| compound | space group | system | method | remark | result |
|---|---|---|---|---|---|
| adsorbed layer of I atoms on Si-terminated NbSi$_{2}$(10$\bar{1}$2) | - | 1.53 nm² cell | rev-vdW-DF2 | - | work function (5.2 per nm²) 4.75 eV; mean Bader charge per adsorbate (5.2 per nm²) -0.40 e |
| hexagonal WC | P$\bar{6}$m2 | free-standing [0001] nanowire (d = 0.61 nm), 8 atoms per repeat, as W4C4 | RPBE on rescaled r²SCAN geometries | this method missed its lab check on elements' work functions; partly reconstructed from the ideal cut | work function 4.59 eV |
| cubic Al$_{3}$Sc | Pm$\bar{3}$m | freestanding (110) thin film (t = 0.72 nm), 5 atomic layers, both faces Al-terminated, with 4.2 F atoms/nm² adsorbed in an ordered layer on the top face | PBEsol on rescaled r²SCAN geometries | this method missed its lab check on elements' work functions | work function (mean of the top and bottom faces) 4.07 eV |
| Ru(10$\bar{1}$5) with an adlayer of N atoms | - | 1.35 nm² cell | rev-vdW-DF2 | - | work function (8.9 per nm²) 5.83 eV; mean Bader charge per adsorbate (8.9 per nm²) -0.82 e; work function (11.8 per nm²) 5.92 eV; mean Bader charge per adsorbate (11.8 per nm²) -0.80 e |
| pseudomorphic V on fcc Co(110) | - | 2 monolayers | r²SCAN+rVV10 | - | work function 3.95 eV; shortest distance from the first layer to substrate Co 2.54 Å; Bader charge per atom of the first layer 0.38 e; magnitude of the top layer's Hirshfeld spin moment per atom 1.47 μB; top layer's d-band centre relative to the Fermi level 0.66 eV |
| pseudomorphic Os on Au(100) | - | 1 monolayer | r²SCAN+rVV10 | - | work function 5.16 eV; shortest distance from the first layer to substrate Au 2.79 Å; Bader charge per atom of the first layer 0.13 e; magnitude of the top layer's Hirshfeld spin moment per atom 2.07 μB; top layer's d-band centre relative to the Fermi level -1.10 eV |
| pseudomorphic Pb on bare TaC(100) | - | 1 monolayer | r²SCAN+rVV10 | - | work function 3.94 eV; shortest distance from the first layer to substrate C 3.15 Å; Bader charge per atom of the first layer 0.04 e; magnitude of the top layer's Hirshfeld spin moment per atom 0.00 μB |
| cubic TiN | Fm$\bar{3}$m | freestanding (110) thin film (t = 0.75 nm), 5 atomic layers | r2SCAN meta-GGA | this method missed its lab check on elements' work functions | work function 2.94 eV |
| Al-terminated RuAl(100) with an adlayer of CHC | - | 1.07 nm² cell | rev-vdW-DF2 | at best metastable in rev-vdW-DF2 | work function (11.2 per nm²) 3.16 eV; mean Bader charge per adsorbate (11.2 per nm²) -1.15 e |
| pseudomorphic Nb/Rh(100) | - | 1 monolayer | r²SCAN+rVV10 | - | work function 4.88 eV; shortest distance from the first layer to substrate Rh 2.77 Å; Bader charge per atom of the first layer 0.44 e; magnitude of the top layer's Hirshfeld spin moment per atom 0.00 μB; top layer's d-band centre relative to the Fermi level 0.67 eV |
| CH$_{3}$C adsorbed on IrSi(011) with Si termination (axes b < a < c) | - | 1.57 nm² cell | rev-vdW-DF2 | the surface itself rearranges | work function (3.8 per nm²) 4.14 eV; mean Bader charge per adsorbate (3.8 per nm²) -0.88 e; work function (5.1 per nm²) 3.90 eV; mean Bader charge per adsorbate (5.1 per nm²) -0.97 e; work function (6.4 per nm²) 3.72 eV; mean Bader charge per adsorbate (6.4 per nm²) -0.96 e |
| Mo | Im-3m | free-standing 1.01 nm diameter [100] nanowire, 16 atoms per repeat | r2SCAN meta-GGA | this method missed its lab check on elements' work functions | work function 4.04 eV |
| single Y atom on freestanding pristine monolayer 1T-TiS$_{2}$ | - | where it lands, in a periodic sheet of 48 atoms | r²SCAN+rVV10 | - | work function (on the atom's side) 4.16 eV |
| tetragonal MoSi$_{2}$ | I4/mmm | free-standing [100] nanowire (d = 0.8 nm), 12 atoms per repeat, as Mo4Si8 | PBEsol on rescaled r²SCAN geometries | this method missed its lab check on elements' work functions | work function 4.61 eV |
| cubic CoSi | P2$_{1}$3 | freestanding (100) thin film (t = 2.41 nm), 44 atomic layers, both faces Co/Si-terminated and cut 0.87 Å above the next Co/Si layer | RPBE on rescaled r²SCAN geometries | this method missed its lab check on elements' work functions | work function 4.44 eV |
| an adlayer of SiH3 on Si-terminated C49-TiSi2(021) (axes a < c < b) | - | 1.36 nm² cell | rev-vdW-DF2 | - | work function (8.8 per nm²) 4.58 eV; mean Bader charge per adsorbate (8.8 per nm²) -0.09 e; work function (9.6 per nm²) 4.48 eV; mean Bader charge per adsorbate (9.6 per nm²) -0.13 e |